Computed values

compound, space group, case, theory, remark, result, experiment
Hf4ZnMg3N8, C2, -, PBEsol, doubtful: it relaxed to a cell whose proportions differ from the given one's by over 8%, absorption edge at α = 10 μm⁻¹ 3.473 eV; reflectivity R(λ = 589 nm) 21.30 %; refractive index at a wavelength of 589 nm 2.715; 589 nm extinction coefficient 0.000; refractive index at a wavelength of 193 nm 2.175; 193 nm extinction coefficient 2.351, -
SnAg4SiS2Te4, Cm, -, HSE06, -, absorption edge at α = 10 μm⁻¹ 1.562 eV; reflectivity R(λ = 589 nm) 21.89 %; refractive index at a wavelength of 589 nm 2.668; 589 nm extinction coefficient 0.457; refractive index at a wavelength of 193 nm 2.023; 193 nm extinction coefficient 1.838, -
InAl3Ga2N6, P1, -, r2SCAN, -, absorption edge at α = 10 μm⁻¹ 4.084 eV; reflectivity R(λ = 589 nm) 15.95 %; refractive index at a wavelength of 589 nm 2.330; 589 nm extinction coefficient 0.000; refractive index at a wavelength of 193 nm 2.950; 193 nm extinction coefficient 0.965, -
Na3BiO4, I4/mmm, -, HSE06, -, absorption edge at α = 10 μm⁻¹ 2.863 eV; reflectivity R(λ = 589 nm) 14.13 %; refractive index at a wavelength of 589 nm 2.205; 589 nm extinction coefficient 0.000; refractive index at a wavelength of 193 nm 1.895; 193 nm extinction coefficient 0.996, -
calcium monophosphide, P-62m, -, BEEF-vdW, -, absorption edge at α = 10 μm⁻¹ 1.948 eV; reflectivity R(λ = 589 nm) 32.89 %; refractive index at a wavelength of 589 nm 3.421; 589 nm extinction coefficient 0.920; refractive index at a wavelength of 193 nm 1.661; 193 nm extinction coefficient 1.680, -
Al4CdAs4Se, Cm, -, B1WC, -, absorption edge at α = 10 μm⁻¹ 3.086 eV; reflectivity R(λ = 589 nm) 26.90 %; refractive index at a wavelength of 589 nm 3.155; 589 nm extinction coefficient 0.000; refractive index at a wavelength of 193 nm 1.836; 193 nm extinction coefficient 2.816, -
WMn3O6, R-3, "point defect Mo_{W} (site 1 of 2), on 1 of 4 sublattice sites", PBEsol, not the ground state, absorption edge at α = 10 μm⁻¹ 0.698 eV; reflectivity R(λ = 589 nm) 16.22 %; refractive index at a wavelength of 589 nm 1.989; 589 nm extinction coefficient 0.750; refractive index at a wavelength of 193 nm 2.030; 193 nm extinction coefficient 1.352, -
Sr2Te3Se3, Cm, -, r2SCAN, -, absorption edge at α = 10 μm⁻¹ 1.715 eV; reflectivity R(λ = 589 nm) 44.63 %; refractive index at a wavelength of 589 nm 4.494; 589 nm extinction coefficient 1.510; refractive index at a wavelength of 193 nm 1.513; 193 nm extinction coefficient 1.715, -
Ga3Al3N5P, P1, -, TASK, -, absorption edge at α = 10 μm⁻¹ 4.791 eV; reflectivity R(λ = 589 nm) 15.55 %; refractive index at a wavelength of 589 nm 2.303; 589 nm extinction coefficient 0.000; refractive index at a wavelength of 193 nm 2.857; 193 nm extinction coefficient 1.038, -
Ag2RaSiS4, I222, -, MS-B86bl, -, absorption edge at α = 10 μm⁻¹ 3.302 eV; reflectivity R(λ = 589 nm) 18.85 %; refractive index at a wavelength of 589 nm 2.534; 589 nm extinction coefficient 0.013; refractive index at a wavelength of 193 nm 2.269; 193 nm extinction coefficient 1.417, -
AgLiCs2BrCl3, Pmm2, -, N12, -, absorption edge at α = 10 μm⁻¹ 4.391 eV; reflectivity R(λ = 589 nm) 8.196 %; refractive index at a wavelength of 589 nm 1.802; 589 nm extinction coefficient 0.000; refractive index at a wavelength of 193 nm 2.338; 193 nm extinction coefficient 0.438, -
VGaMgS3Se, Cm, -, HSE06, -, absorption edge at α = 10 μm⁻¹ 2.618 eV; reflectivity R(λ = 589 nm) 19.14 %; refractive index at a wavelength of 589 nm 2.555; 589 nm extinction coefficient 0.006; refractive index at a wavelength of 193 nm 2.256; 193 nm extinction coefficient 1.354, -
VSe2H, R3m, -, r2SCAN+D3(BJ), -, absorption edge at α = 10 μm⁻¹ 1.904 eV; reflectivity R(λ = 589 nm) 50.10 %; refractive index at a wavelength of 589 nm 5.494; 589 nm extinction coefficient 1.366; refractive index at a wavelength of 193 nm 1.129; 193 nm extinction coefficient 1.742, -
Cu2LaTlCl6, R-3, -, HSE06, doubtful: the result may have an error that comes from the set-up or the analysis, absorption edge at α = 10 μm⁻¹ 4.898 eV, -
In5SbP2S3, Pmm2, -, sX-LDA, -, absorption edge at α = 10 μm⁻¹ 2.400 eV; reflectivity R(λ = 589 nm) 28.40 %; refractive index at a wavelength of 589 nm 3.248; 589 nm extinction coefficient 0.314; refractive index at a wavelength of 193 nm 1.471; 193 nm extinction coefficient 2.064, -
AgLiCdSiSe2S2, P1, -, optB86b-vdW, -, absorption edge at α = 10 μm⁻¹ 2.671 eV; reflectivity R(λ = 589 nm) 23.93 %; refractive index at a wavelength of 589 nm 2.906; 589 nm extinction coefficient 0.152; refractive index at a wavelength of 193 nm 2.247; 193 nm extinction coefficient 1.672, -
SnCdAg2Te2SSe, P1, -, M06-2X, -, absorption edge at α = 10 μm⁻¹ 3.550 eV; reflectivity R(λ = 589 nm) 17.91 %; refractive index at a wavelength of 589 nm 2.467; 589 nm extinction coefficient 0.000; refractive index at a wavelength of 193 nm 2.803; 193 nm extinction coefficient 1.108, -
silver tetrathioarsenate, Pmn2_1, -, PBEsol, -, absorption edge at α = 10 μm⁻¹ 1.462 eV; reflectivity R(λ = 589 nm) 27.70 %; refractive index at a wavelength of 589 nm 3.070; 589 nm extinction coefficient 0.648; refractive index at a wavelength of 193 nm 2.264; 193 nm extinction coefficient 1.376, -
SnMgP2O8, C2/m, -, HSE06, -, absorption edge at α = 10 μm⁻¹ 6.578 eV; reflectivity R(λ = 589 nm) 6.052 %; refractive index at a wavelength of 589 nm 1.653; 589 nm extinction coefficient 0.000; refractive index at a wavelength of 193 nm 1.955; 193 nm extinction coefficient 0.081, -
sinoite (disilicon dinitride oxide), -, -, HSE06, -, absorption edge at α = 10 μm⁻¹ 8.209 eV; reflectivity R(λ = 589 nm) 7.187 %; refractive index at a wavelength of 589 nm 1.733; 589 nm extinction coefficient 0.000; refractive index at a wavelength of 193 nm 1.941; 193 nm extinction coefficient 0.000, "refractive index = 1.855 (sinoite, at 589 nm, greatest principal value)"
ZnCdRb2F6, Fm-3m, "point defect Hg_{Cd}, on 1 of 4 sublattice sites", PBEsol, -, absorption edge at α = 10 μm⁻¹ 4.482 eV; reflectivity R(λ = 589 nm) 5.803 %; refractive index at a wavelength of 589 nm 1.635; 589 nm extinction coefficient 0.000; refractive index at a wavelength of 193 nm 1.513; 193 nm extinction coefficient 0.209, -
Si2PN, P2/m, -, HSE06, -, absorption edge at α = 10 μm⁻¹ 2.556 eV; reflectivity R(λ = 589 nm) 26.91 %; refractive index at a wavelength of 589 nm 3.139; 589 nm extinction coefficient 0.220; refractive index at a wavelength of 193 nm 2.576; 193 nm extinction coefficient 1.704, -
Ag2CdSnS3Se, Cm, -, mBJ, -, absorption edge at α = 10 μm⁻¹ 2.522 eV; reflectivity R(λ = 589 nm) 19.77 %; refractive index at a wavelength of 589 nm 2.570; 589 nm extinction coefficient 0.261; refractive index at a wavelength of 193 nm 2.346; 193 nm extinction coefficient 1.290, -
Sn4Pb4Se2Te3S3, Pm, -, sX-LDA, -, absorption edge at α = 10 μm⁻¹ 1.017 eV; reflectivity R(λ = 589 nm) 60.44 %; refractive index at a wavelength of 589 nm 4.997; 589 nm extinction coefficient 3.816; refractive index at a wavelength of 193 nm 1.139; 193 nm extinction coefficient 1.982, -
Ga5AlN5As, P3, "In substituting for Ga (site 3 of 3), 20% In", LDA, -, absorption edge at α = 10 μm⁻¹ 3.050 eV; reflectivity R(λ = 589 nm) 24.44 %; refractive index at a wavelength of 589 nm 2.943; 589 nm extinction coefficient 0.183; refractive index at a wavelength of 193 nm 2.343; 193 nm extinction coefficient 1.890, -
ytterbium oxide selenide, P-3m1, -, HSE06, -, absorption edge at α = 10 μm⁻¹ 5.066 eV; reflectivity R(λ = 589 nm) 14.75 %; refractive index at a wavelength of 589 nm 2.247; 589 nm extinction coefficient 0.000; refractive index at a wavelength of 193 nm 2.829; 193 nm extinction coefficient 0.762, -
BeCd4MgS3Te3, Cm, -, PBEsol, -, absorption edge at α = 10 μm⁻¹ 2.695 eV; reflectivity R(λ = 589 nm) 25.72 %; refractive index at a wavelength of 589 nm 3.040; 589 nm extinction coefficient 0.220; refractive index at a wavelength of 193 nm 1.725; 193 nm extinction coefficient 2.178, -
Sr3BaGe2As4, P2_1, -, r2SCAN, -, absorption edge at α = 10 μm⁻¹ 1.480 eV; reflectivity R(λ = 589 nm) 37.31 %; refractive index at a wavelength of 589 nm 3.708; 589 nm extinction coefficient 1.223; refractive index at a wavelength of 193 nm 1.447; 193 nm extinction coefficient 1.967, -
MoBiN3, C2/c, -, DSH, -, absorption edge at α = 10 μm⁻¹ 2.163 eV; reflectivity R(λ = 589 nm) 33.49 %; refractive index at a wavelength of 589 nm 3.703; 589 nm extinction coefficient 0.392; refractive index at a wavelength of 193 nm 2.112; 193 nm extinction coefficient 1.848, -
ZnMg4STeSe3, P1, -, HSE06, -, absorption edge at α = 10 μm⁻¹ 4.562 eV; reflectivity R(λ = 589 nm) 14.70 %; refractive index at a wavelength of 589 nm 2.244; 589 nm extinction coefficient 0.000; refractive index at a wavelength of 193 nm 2.610; 193 nm extinction coefficient 1.923, -
Sn2Pb2SeTe3, Cm, -, r2SCAN, -, absorption edge at α = 10 μm⁻¹ 1.045 eV; reflectivity R(λ = 589 nm) 64.72 %; refractive index at a wavelength of 589 nm 5.176; 589 nm extinction coefficient 4.532; refractive index at a wavelength of 193 nm 1.315; 193 nm extinction coefficient 1.486, -
Ag2AlGaSSe3, P1, -, PBEsol, -, absorption edge at α = 10 μm⁻¹ 2.259 eV; reflectivity R(λ = 589 nm) 29.40 %; refractive index at a wavelength of 589 nm 3.339; 589 nm extinction coefficient 0.301; refractive index at a wavelength of 193 nm 1.981; 193 nm extinction coefficient 2.061, -